Computed values

formula  system  method  remark  result
CH$_{3}$C(O)O/Mo(321)  -  optB88-vdW//rev-vdW-DF2  the same calculation in rev-vdW-DF2 missed its lab check  formation energy (against CH4(g), H2O(g) and H2(g)) -0.33 eV
amorphous InGaZnO$_{4}$ containing an O_i defect  at a site where it rests at charge 0 as a peroxide ion, with O bonded to Ga at 1.96 Å, Zn at 2.07 Å, In at 2.38 Å, and O bonded to Ga at 2.05 Å, Ga at 2.12 Å, In at 2.38 Å, Fermi level at the conduction band minimum, against ½O2  HISS  a learned potential made the glass; not checked against measurements, and a related check on crystals missed; one site in one model  formation energy (charge 0) 0.73 eV
atomic O adsorbed on Rh(111) precovered with 6.0 Cl per nm²  1.01 nm² cell  r2SCAN+rVV10//rev-vdW-DF2  the same calculation in rev-vdW-DF2 missed its lab check on clean surfaces; the slab's lower magnetic state isn't used  formation energy (against H2O(g) and H2(g)) 0.80 eV; change in adsorption energy from the clean surface (positive if weaker) 0.63 eV
CHCHCHCHCCHC/Ru(10-11)  -  optB88-vdW//rev-vdW-DF2  the same calculation in rev-vdW-DF2 missed its lab check  formation energy (against CH4(g) and H2(g)) 5.58 eV
CCHC adsorbed on Ir(111)  -  rev-vdW-DF2  this method missed its lab check  formation energy (against CH4(g) and H2(g)) 3.79 eV